Compound, System, Method, Remark, Result
amorphous indium-gallium oxide (1:2 In:Ga), "O atom (bonded to 3 Ga; 3.47 Å from the defect) at an O vacancy holding one H (charge +1; as H on metal; the missing O was bonded to 1 In and 3 Ga; nearest metals Ga at 1.9 Å, Ga at 1.9 Å, Ga at 2.4 Å, In at 2.7 Å and Ga at 3.2 Å)", LAK on r2SCAN geometries, such values missed their lab check; a learned potential made the glass, ¹⁷O quadrupolar coupling constant C_Q 5.80 MHz
amorphous gallium-zinc oxide (2:1 Ga:Zn), "O atom (bonded to 3 Ga; 2.70 Å from the defect) at an O vacancy holding one H (charge +1; as H on metal; the missing O was bonded to 2 Ga and 1 Zn; nearest metals Ga at 1.8 Å, Zn at 2.1 Å, Ga at 2.7 Å, Ga at 3.6 Å and Ga at 3.6 Å)", LAK on r2SCAN geometries, such values missed their lab check; a learned potential made the glass, ¹⁷O quadrupolar coupling constant C_Q 6.00 MHz
amorphous gallium-zinc oxide (1:5 Ga:Zn), "O atom (bonded to 1 Ga and 3 Zn; to 3 Zn without the defect; 3.88 Å from the defect) at interstitial H (charge -1; as a hydroxyl; nearest metals Zn at 2.3 Å, Zn at 2.4 Å, Zn at 2.5 Å, Ga at 2.5 Å and Zn at 2.7 Å)", HSE06 on r2SCAN geometries, "such values missed their lab check; a learned potential made the glass; metals trap two of the electrons, and in HSE06 such forms are almost never as stable as charge +1; includes a lasting rearrangement of the glass", ¹⁷O quadrupolar coupling constant C_Q -2.11 MHz
non-crystalline In–Ga–Zn oxide with [In]:[Ga]:[Zn] = 5:1:3, "O atom (bonded to 2 In and 2 Zn; 2.84 Å from the defect) at an O vacancy holding two H (charge +2; as one H on metal and a hydroxyl; the missing O was bonded to 2 In, 1 Ga and 1 Zn; nearest metals In at 2.2 Å, Zn at 2.2 Å, In at 2.3 Å, Ga at 2.3 Å and In at 3.4 Å)", LAK on r2SCAN geometries, "such values missed their lab check; a learned potential made the glass; the sign means little, as η is near 1", ¹⁷O quadrupolar coupling constant C_Q 2.22 MHz
non-crystalline In–Ga–Zn oxide with [In]:[Ga]:[Zn] = 1:2:1, "O atom (neighbours Ga at 1.89 Å (which has 4 O), Ga at 1.92 Å (3 O), Ga at 1.98 Å (5 O); 2.08 Å from the defect) at an O vacancy with one H 2.4 Å away (charge -1; as H on metal; the missing O was bonded to 3 Ga; the metals nearest to the vacant site are Ga at 1.4 Å, Zn at 2.0 Å, Ga at 2.3 Å, Zn at 3.0 Å and Ga at 3.2 Å)", r2SCAN meta-GGA, "such values missed their lab check; a learned potential made the glass; metals trap two of the electrons, and in HSE06 such forms are almost never as stable as charge +1", ¹⁷O quadrupolar coupling constant C_Q 5.38 MHz; η (EFG) 0.52
amorphous Ga-Zn oxide (Ga:Zn = 5:1), "O atom (of a hydroxyl; neighbours Ga at 1.91 Å (which has 5 O), Zn at 1.91 Å (4 O); H at 0.977 Å; 0.98 Å from the defect) at interstitial H (charge -1; as a hydroxyl; nearest metals Ga at 2.3 Å, Zn at 2.4 Å, Ga at 2.6 Å, Ga at 3.1 Å and Zn at 3.2 Å)", r2SCAN meta-GGA, such values missed their lab check; a learned potential made the glass; metals trap two of the electrons, ¹⁷O quadrupolar coupling constant C_Q 7.98 MHz; η (EFG) 0.34
non-crystalline In–Ga–Zn oxide with [In]:[Ga]:[Zn] = 5:1:6, "O atom (bonded to 2 In and 2 Zn; 3.22 Å from the defect) at an O vacancy with one H 2.1 Å away (charge -1; as H on metal; the missing O was bonded to 2 In and 2 Zn; the metals nearest to the vacant site are In at 1.4 Å, Zn at 2.2 Å, Zn at 2.6 Å, Zn at 2.7 Å and In at 2.7 Å)", HSE06 on r2SCAN geometries, "such values missed their lab check; a learned potential made the glass; the structure isn't a minimum in HSE06; it may ionize in a larger cell; metals trap two of the electrons, and in HSE06 such forms are almost never as stable as charge +1", ¹⁷O quadrupolar coupling constant C_Q 2.65 MHz
amorphous Ga2O3, "O atom (bonded to 3 Ga at 1.88 to 1.92 Å), quenched sample no. 6, free of defects", r2SCAN meta-GGA, such values missed their lab check; a learned potential made the glass, ¹⁷O quadrupolar coupling constant C_Q 6.31 MHz; η (EFG) 0.21